* TiTa2AlC2 (P63/mmc): optPBE-vdW near-Fermi-level density of states (DOS, window half-width ≈ 0.4 eV) 0.295 states/eV per atom
* Sc2PBi (P6_3/mmc), +1% (11-20) biaxial strain: HISS computed electronic band gap 0.0 eV
* Ni2AgCuIn2 (P3m1): LDA V/N 14 A^3/atom
* MgSbO2F (P2_1/m), -1% uniaxial strain parallel to [001]: r2SCANh computed smallest direct gap 4.921 eV
* YZrGe (P4/nmm): PBEsol incompressibility 89 GPa
* TiHgSe2 (R3m): PBEsol (remark: without LO-TO splitting) maximum zone-center phonon frequency (no LO-TO splitting) 309 cm⁻¹
* CdScS2 (R-3m): LDA near-Fermi-level density of states (DOS, window half-width ≈ 0.2 eV) 0.610 states/eV per atom, ⟨v_F⟩ 3.428 10⁵ m/s, shear modulus (VRH average) 31.63 GPa, VRH Young's modulus 81.56 GPa, elastic modulus C11 125.1 GPa, elastic modulus C12 39.56 GPa
* Ru2GeSn (P4/mmm): PET-OMat-S (machine-learned potential) elastic modulus C44 29.80 GPa, ν_VRH 0.372, isotropic aggregate V_P 4.877 km s⁻¹, aggregate shear-wave velocity V_S 2.199 km s⁻¹, elastic-constant Debye temperature T_D 296.0 K
* Gd3Te2Se (P-3m1): PBEsol (remark: not the ground state) magnetic moment 3.4 μ_B/atom
* ReMoB2 (Amm2): HSE06 incompressibility 358 GPa
* Ca3Ag2Zn (Cmmm): BEEF-vdW formation enthalpy -0.3 eV per atom
* RuGe (P6/mmm), fixed FeGe cell: HISS (remark: without LO-TO splitting) maximum zone-center phonon frequency (no LO-TO splitting) 358 cm⁻¹
* GaNbO4 (F-43m): r2SCAN+D3(BJ) formation enthalpy -2.4 eV per atom
* Hf4InGaC2 (P-6m2): HSE06 minimum optical phonon frequency ω_min at the Γ point (imaginary modes negative) 50.73 cm⁻¹
* α-TiPt: r2SCAN+SOC near-Fermi-level density of states (DOS, window half-width ≈ 0.2 eV) 0.833 states/eV per atom, ⟨v_F⟩ 3.600 10⁵ m/s
* Mo3Cu (Pm-3n), fixed Mo3Al cell: AM05 (remark: doubtful: the average over energy may be far from the value at the Fermi level itself, and can even change the other way) near-Fermi-level density of states (DOS, window half-width ≈ 0.2 eV) 0.817 states/eV per atom
* MgSn2S2Se (Immm): PBEsol V/N 23 A^3/atom
* Al3GaO6 (Pc), -1% uniaxial strain along [010]: HSE06+BSE refractive index at 589 nm including excitonic effects 1.916
* SiSn (Pnnm): GW (G₀W₀@HSE06) computed electronic band gap 0.8 eV
* Fe2Ga2S5 (P-3m1), +1.2% uniaxial strain parallel to [11-20]: r2SCAN+rVV10 (remark: not the ground state) V/N 19 A^3/atom
* V2Pd (P4/nmm): PET-OMat-S (machine-learned potential) incompressibility 173 GPa
* BeHgZnTe3 (Imm2): HSE06 V/N 29 A^3/atom
* Ni9CdIn2 (P-3m1): PBEsol (remark: without LO-TO splitting) maximum zone-center phonon frequency (no LO-TO splitting) 265 cm⁻¹
* Sr2BiSbO6 (R-3): SCAN+rVV10 formation enthalpy -2.3 eV per atom
* DyFe2O6 (P-31m): CHGNet 0.3.0 (machine-learned potential) elastic modulus C44 45.38 GPa, ν_VRH 0.401, isotropic aggregate V_P 5.049 km s⁻¹, aggregate shear-wave velocity V_S 2.055 km s⁻¹, elastic-constant Debye temperature T_D 303.4 K
* Nb2ZnC (P6_3/mmc), under biaxial strain of +2% in the (10-10) plane, other dimensions fixed: HSE06 near-Fermi-level density of states (DOS, window half-width ≈ 0.2 eV) 0.249 states/eV per atom, E_strain 12.39 meV per atom, mean in-plane stress σ_∥ (positive = tensile) 6.863 GPa
* Ti4Pd (I4/mmm): rMS-RPBEl V/N 17 A^3/atom
* TaW2MoN4 (Pmm2): HSE06 near-Fermi-level density of states (DOS, window half-width ≈ 0.2 eV) 0.339 states/eV per atom
* MoNiGe (P-6m2): PBEsol formation enthalpy -0.1 eV per atom
* 3C-silicon carbide, +0.5% (111) biaxial strain: MACE-MPA-0 (machine-learned potential) minimum optical phonon frequency ω_min at the Γ point (imaginary modes negative) 736.0 cm⁻¹
* LaY4 (I4/m): r2SCAN+SOC V/N 34 A^3/atom
* β-gallium selenide, under biaxial strain of +2% in the (10-10) plane, other dimensions fixed: r2SCAN+D3(BJ) minimum optical phonon frequency ω_min at the Γ point (imaginary modes negative) 13.44 cm⁻¹